First-principles data

compound & symmetry & functional & remark & result & experiment \\
\hline
BaFe$_2$F$_8$ & C2 & r²SCAN+U & - & elastic stiffness constant C$_{46}$ -15.0 GPa & - \\
CaNi4SbAs2 & P4/mmm & DFT (r2SCAN) & - & absorption cross section per unit volume of a small sphere in water from 400 to 700 nm 22 μm²/μm³; absorption cross section per unit volume of a small sphere in water from 700 to 1350 nm 8.5 μm²/μm³ & - \\
PdSe2 & Pa-3 & DFT (r2SCAN) & - & shear modulus G 13.7 GPa; modulus of elasticity in tension 39.2 GPa; negative ratio of transverse to axial strain 0.43; density 7.24 g/cm^3; modulus of hydrostatic compression 91.1 GPa; A^U 5.1 & PdSe2 (distorted pyrite-type orthorhombic, Pbca): density 6.77 g/cm³ \\
GdPaO4 & R-3m & DFT (r2SCAN) & - & EFG V$_{zz}$ (Gd) 0.41 ×10²¹ V/m²; Gd-site field-gradient asymmetry parameter 0.01; Gd NQCC (absolute value) 12.6 MHz; highest ν$_{NQR}$(Gd) 6.32 MHz & - \\
CdZnNi2F8 & Cmmm & r²SCAN+U & - & average on-site plus induced spin moment μ$_s$ per Ni 2 Bohr magnetons & - \\
CrFe2 & P-3m1 & r²SCAN with spin–orbit coupling & - & spin contribution to the magnetization 1.37 T & - \\
Fr$_2$AgAmCl$_6$ & Fm$\bar{3}$m & r²SCAN+rVV10 & - & electron effective mass m* 11.00 m₀ & - \\
Rb$_2$Nd$_2$PaS$_6$ & C2/m & r²SCAN+rVV10 & 4f levels left out & theoretical minimum vertical gap between the valence and conduction bands 0.62 eV; theoretical band gap with SOC 0.50 eV & - \\
BaCu$_4$SbAs$_2$ & P4/mmm & DFT (r2SCAN) & - & V/N 20.0 Å3/atom & - \\
β-NdIr$_2$Si$_2$ & - & DFT (r2SCAN) & - & L* 76; CIE a* -3; CIELAB b* 7; chroma C* 7 & - \\
ZrZn$_2$Al$_5$ & I4/mmm & DFT (r2SCAN) & - & theoretical energy band gap 0.00 eV & - \\
CsPuRuO6 & P-1 & DFT (r2SCAN) & - & hole effective mass at 4° from the c axis 0.54 m₀; m$_h$ at 23° to the (100) plane normal 9.7 m₀ & - \\